DFT results

Formula  System  Method  Remark  Result
interstitial H near the interface of amorphous HfO2 on amorphous In3GaZn2O8  3.0 Å into the amorphous In3GaZn2O8 from interface 1, bonded to 1 O at charge +1, bonded to 1 Hf + 1 Zn at charge -1  DFT-HSE06  one site in one model; a metastable level; its depth differs with its charge; this method missed its lab check; includes rebonding  charge transition level above the a-In$_3$GaZn$_2$O$_8$ VBM for -1 → 0, at the fixed geometry of the initial charge state -0.18 eV; lattice relaxation energy following the vertical -1 → 0 transition 1.30 eV; configuration coordinate displacement ΔQ for the 0/-1 transition 8.9 amu^½ Å
oxygen vacancy near the a-Al$_2$O$_3$/a-In$_3$GaZn$_2$O$_8$ interface  0.4 Å into the amorphous Al2O3 from interface 2, at a site bonded to 2 Al + 2 Zn  DFT-HSE06  one site in one model; a metastable level; this method missed its lab check; includes rebonding  charge transition level above the a-In$_3$GaZn$_2$O$_8$ VBM for 0 → +1, at the fixed geometry of the initial charge state 0.17 eV; lattice relaxation energy following the vertical 0 → +1 transition 2.05 eV; configuration coordinate displacement ΔQ for the +1/0 transition 13.5 amu^½ Å